DFT results

N12 gives orthorhombic Zn2CdMg2Se5(100) (Imm2) (6.2 Å thin film) (remark: doubtful: it includes the strain energy of another functional's geometry) a surface energy of 0.35 J/m2.

r2SCAN meta-GGA gives the Si_Al defect in tetragonal AlCuPt2 (P4/mmm) (x_Si = 25%) a lattice constant a of 3.957 Å, a lattice constant c of 3.501 Å, a mean distance from the doped site to its 12 nearest neighbours of 2.688 Å and a change in volume per atom of -0.341 %.

r²SCAN+rVV10+SOC gives Cd substituting for Al in beta1-Cu3Al (Fm-3m) (12.5% Cd) a density of states within about 0.4 eV of the Fermi level of 0.261 states/eV per atom.

DFT (PBEsol) gives monoclinic SrGeN2 (P2_1/c) a lowest optical phonon at the zone centre (negative if imaginary) of 75.25 cm⁻¹.

HSE06+D3 gives monoclinic InBr3 (C2/m) a theoretical band gap of 3.84 eV.

DFT (PBEsol) gives the neutral V_Ir defect in orthorhombic CuIr2Sc3 (Cmmm) (24-atom cell, μi = μi(pure element)) a formation energy of 2.18 eV.

r²SCAN+rVV10 predicts that the neutral C_i defect in trigonal Cu3Co2Zr3 (P31m) (24-atom supercell) has a density of states within about 0.4 eV of the Fermi level of 0.694 states/eV per atom.

PET-OMat-S (machine-learned potential) predicts that the neutral C_i defect in rhombohedral Ga2NiFe4 (R-3m) (28-atom cell, μi = μi(pure element)) has a formation energy of 1.43 eV.